Mn3Ru3ZnP4 (P-6m2, No. 187), substitutional Se impurity at the P site (SeP) (9-fold site), 1 in 12; MACE-MPA-0 (machine-learned potential); substitution energy: 2.20 eV
Cd3Hg2S2Se3 (R3m), Zn substituting for Cd (site 1 of 3), 16.7% Zn; HISS; theoretical widest DOS gap near the Fermi level E_F: 1.212 eV; theoretical ε(lowest unoccupied) − ε(highest occupied): 1.212 eV
iron(001) slab (Fm-3m, No. 225), 10.2 Å film; LDA (remark: doubtful); total magnetic moment per atom: 1.11 μ_B/atom
Mg2Si3O8 (C2/m, No. 12); PBEsol+D3(BJ); average electron effective mass: 0.41 m₀
SrNi2F6(11-20) slab (P-31m, No. 162), 5.2 Å film; r2SCAN; total magnetic moment per atom: 0.44 μ_B/atom
fergusonite LuNbO4 (C2/c); PBEsol (remark: doubtful); average electron effective mass: 1.52 m₀
Ru2CoNi2Al3(11-20) slab (R3m, No. 160), 4.1 Å film; SevenNet-0 (machine-learned potential); E_surf: 1.85 J/m²
Zr2AgIn(110) slab (P4/mmm, No. 123), 4.4 Å film; r2SCAN; theoretical band gap: 0.00 eV